Calculated properties

Crystal  Symmetry  System  Functional  Principal ¹³C hyperfine value (smallest in size) [MHz]  Principal ¹³C hyperfine value (middle in size) [MHz]  Principal ¹³C hyperfine value (largest in size) [MHz]  Core-polarization part of the isotropic ¹³C hyperfine coupling [MHz]
4H-silicon carbide  P6_3mc  defect pair of an As atom occupying a Si lattice site and N at an interstitial site, 4H polytype, charge +1, spin 1/2, on the quasi-cubic site of Si, about C1 symmetry, nucleus: C with 4 Si at 1.85 to 1.90 Å, 2.76 Å from the atom with the most spin  HSE  13.8  13.9  21.7  -2.02